Computed values

1. Cu2ZnAsS4 in I-42m: r²SCAN+SOC density of states N(E) averaged over approximately EF ± 0.4 eV 0.309 states/eV per atom
2. NbPd7(100) surface in I4/mmm, 5.9 Å film: HSE06 calculated energy gap 0.00 eV
3. Co2NiCu2(110) surface in I4mm, 3.5 Å film: HISS calculated energy gap 0.00 eV
4. alpha-CuP2O4H4, neutral vacant O site (Va_O) (site 2 of 2), 44-atom cell, from the pure elements: LDA (remark: doubtful: it includes the strain energy of another functional's geometry) E_f 3.44 eV
5. KCaSbI6(11-20) surface in P312, 15.7 Å film: MACE-MPA-0+D3(BJ) (machine-learned potential) surface energy per unit area 0.23 J/m2
6. GaSc2N3 in Imm2: r2SCAN electron band mass 0.72 m_0
7. RuCuAl4(100) surface in P4/nbm, 11.9 Å film: HSE06 calculated energy gap 0.00 eV
8. ZrNb4Mn5 in P4/mmm, (110) surface, 4.3 Å film: HSE06 (remark: doubtful) density of states N(E) averaged over approximately EF ± 0.2 eV 0.553 states/eV per atom
9. NaPdTl2F6(100) surface in I4/mmm, 5.9 Å film: r2SCAN density of states N(E) averaged over approximately EF ± 0.2 eV 0.517 states/eV per atom
10. W2Mo5 in I4/mmm, (001) surface, 11.0 Å film: rVV10 work function 4.29 eV
11. ZrMoS2Te2 in Cm, free-standing 2D crystal, 2 layers: HISS density of states N(E) averaged over approximately EF ± 0.2 eV 0.349 states/eV per atom
12. tantalum pentoxide in Cmmm: HISS calculated widest band gap in the vicinity of the Fermi level 4.417 eV, calculated energy gap between occupied and unoccupied states 4.417 eV; vs experiment: Ta2O5 (phase not stated): band gap = 4.0 eV (n-type)
13. B19 VPt: rev-vdW-DF2 density of states N(E) averaged over approximately EF ± 0.2 eV 0.990 states/eV per atom, Fermi-surface average of vF 3.178 10⁵ m/s
14. La3Rh2C2N3 in I4/mmm, neutral vacant La site (Va_La) (13-fold site), 50-atom cell: r2SCAN density of states N(E) averaged over approximately EF ± 0.4 eV 0.253 states/eV per atom
15. YNi4GaAl2 in R-3m: PBEsol atomic volume 14.1 Å³/atom
16. RbNaCuP in P21/m, neutral vacant Cu site (Va_Cu), 32-atom cell: DD-r²SCANH calculated widest band gap in the vicinity of the Fermi level 0.971 eV, calculated energy gap between occupied and unoccupied states 0.296 eV, net spin magnetization integrated over the cell 1 μ_B, maximum site-projected spin moment 0.171 μ_B
17. Rb2NaScBr6 in I4/m, neutral Br vacancy (4-fold site), 30-atom cell: r2SCAN mean outward NN displacement Δr around the defect 0.210 Å, maximum displacement of a host atom from its unrelaxed position 0.567 Å
18. Ca2Pd4InSn(10-10) surface in P-3m1, 11.8 Å film: AM05 (remark: doubtful: it includes the strain energy of another functional's geometry) surface energy per unit area 1.25 J/m2
19. AgHg2InSe4 in I-42m: HSE06 calculated widest band gap in the vicinity of the Fermi level 0.351 eV, calculated energy gap between occupied and unoccupied states 0.351 eV
20. YInSe2 in R3m, (11-20) surface, 4.0 Å film: HISS electron affinity 2.91 eV
21. RbGeBr2I in P21/m, I-site Te (Te_I), 1 in 6: r2SCAN (remark: doubtful: it includes the strain energy of another functional's geometry) energy of substitution 1.93 eV
22. barium copper sulfur fluoride, (100)-oriented slab, about 8 Å thick, with Br for the outermost F: PBEsol calculated energy gap 1.56 eV
23. Ca3Zn2Ge4(110) surface in C2/m, 11.7 Å film: PBEsol work function 3.28 eV
24. ZrTi2Pt4Si4 in Imm2: r2SCAN formation enthalpy -0.94 eV/atom
25. ZrNi2Al5 in I4/mmm, (100) surface, 4.0 Å film: r²SCAN+SOC density of states N(E) averaged over approximately EF ± 0.2 eV 0.792 states/eV per atom
26. Ag2Nb3Se6Te(010) surface in Amm2, 15.2 Å film: BEEF-vdW work function 4.53 eV
27. Ir3NiSi2 in P-4m2, Si-site Ge (Ge_Si), 1 in 8: HSE06 density of states N(E) averaged over approximately EF ± 0.4 eV 0.403 states/eV per atom
28. KBaBi(11-20) surface in P63/mmc, 12.1 Å film: r²SCAN+SOC surface energy per unit area 0.42 J/m2
29. SrLa2, (110)-oriented slab, about 8 Å thick: WC work function 1.65 eV
30. Sc2Pt5Zn(100) surface in Pbam, 5.6 Å film: HSE06 density of states N(E) averaged over approximately EF ± 0.2 eV 0.332 states/eV per atom
31. Zr2WTi2C5 in R3m, Zr-site Al (Al_Zr) (site 1 of 2), 1 in 8: r2SCAN energy of substitution 3.13 eV
32. Ba3In4Ge2 in C2/m, neutral vacant In site (Va_In) (next to 1 Ge and 2 In), 27-atom cell, from the pure elements: PBEsol E_f 1.17 eV